Compound	Method	Remark	Result
Hf0.72La0.18Al0.1O1.86 glass	r2SCAN+rVV10	a learned potential made the glass	volumetric mass density 8.197 g/cm^3; Young modulus 128 GPa; mean number of nearest neighbours around a cation 6.27; bond length (mean) 2.168 Å; formation energy relative to the pure elements -3.70 eV/atom
amorphous Al57Hf43 oxynitride with 23% N	r2SCAN+rVV10	a learned potential made the glass	volumetric mass density 6.383 g/cm^3; Young modulus 149 GPa; mean number of nearest neighbours around a cation 5.02; bond length (mean) 1.972 Å; formation energy relative to the pure elements -2.93 eV/atom
Zr0.47Al0.29Ta0.24O1.98 glass	r2SCAN+rVV10	a learned potential made the glass	volumetric mass density 5.746 g/cm^3; Young modulus 136 GPa; mean number of nearest neighbours around a cation 5.89; bond length (mean) 2.028 Å; formation energy relative to the pure elements -3.37 eV/atom
amorphous (SiO2)0.901(La2O3)0.055(Ta2O5)0.044	a learned potential	-	volumetric mass density 2.944 g/cm^3; atomic density 63.73 atoms/nm³; mean cation co-ordination number 4.311
amorphous Al45Y24Si19Hf12 oxide	r2SCAN+rVV10	a learned potential made the glass	volumetric mass density 4.412 g/cm^3; Young modulus 124 GPa; mean number of nearest neighbours around a cation 5.08; bond length (mean) 1.974 Å; formation energy relative to the pure elements -3.40 eV/atom
Si0.47Hf0.32Y0.21O1.9 glass	r2SCAN+rVV10	a learned potential made the glass	volumetric mass density 5.186 g/cm^3; Young modulus 92.0 GPa; mean number of nearest neighbours around a cation 5.22; bond length (mean) 1.993 Å; formation energy relative to the pure elements -3.38 eV/atom
Zr0.72La0.28O1.86 glass	r2SCAN+rVV10	a learned potential made the glass	volumetric mass density 5.696 g/cm^3; Young modulus 113 GPa; mean number of nearest neighbours around a cation 6.59; bond length (mean) 2.247 Å; formation energy relative to the pure elements -3.70 eV/atom
Sn0.1Si0.05S0.85 glass	r2SCAN+rVV10	a learned potential made the glass	volumetric mass density 2.538 g/cm^3; Young modulus 14.5 GPa; mean coordination number 2.38; bond length (mean) 2.231 Å; formation energy relative to the pure elements -0.120 eV/atom
aluminum hafnium oxynitride glass (Hf/(Al+Hf) = 0.43, N/(N+O) = 0.2)	r2SCAN+rVV10	a learned potential made the glass	volumetric mass density 6.516 g/cm^3; Young modulus 150 GPa; mean number of nearest neighbours around a cation 5.10; bond length (mean) 1.974 Å; formation energy relative to the pure elements -3.00 eV/atom
amorphous Hf41Al23Lu21La15 oxide	r2SCAN+rVV10	a learned potential made the glass	volumetric mass density 7.591 g/cm^3; Young modulus 118 GPa; mean number of nearest neighbours around a cation 5.92; bond length (mean) 2.149 Å; formation energy relative to the pure elements -3.63 eV/atom
non-crystalline Fe0.63Hf0.2B0.17	DFT (r2SCAN)	a learned potential made the glass	volumetric mass density 9.582 g/cm^3; mean coordination number 11.8; bond length (mean) 2.596 Å; formation energy relative to the pure elements -0.0284 eV/atom
non-crystalline Ti0.54Ca0.38Mo0.08	DFT (r2SCAN)	a learned potential made the glass	volumetric mass density 3.048 g/cm^3; mean coordination number 12.0; bond length (mean) 3.277 Å; formation energy relative to the pure elements 0.258 eV/atom
Ge0.11Si0.05Te0.63Se0.21 glass	r2SCAN+rVV10	a learned potential made the glass	volumetric mass density 5.075 g/cm^3; Young modulus 17.1 GPa; mean coordination number 2.43; bond length (mean) 2.621 Å; formation energy relative to the pure elements -0.00728 eV/atom
amorphous Bi44Hf28Te28 oxide	r2SCAN+rVV10	a learned potential made the glass	volumetric mass density 7.706 g/cm^3; Young modulus 52.9 GPa; mean number of nearest neighbours around a cation 5.19; bond length (mean) 2.166 Å; formation energy relative to the pure elements -1.98 eV/atom
Zr0.37La0.31Al0.25Nb0.07O1.75 glass	r2SCAN+rVV10	a learned potential made the glass	volumetric mass density 5.262 g/cm^3; Young modulus 117 GPa; mean number of nearest neighbours around a cation 6.15; bond length (mean) 2.202 Å; formation energy relative to the pure elements -3.55 eV/atom
amorphous Zr51Si49 oxynitride with 33% N	r2SCAN+rVV10	a learned potential made the glass	volumetric mass density 4.249 g/cm^3; Young modulus 135 GPa; mean number of nearest neighbours around a cation 5.14; bond length (mean) 1.973 Å; formation energy relative to the pure elements -2.62 eV/atom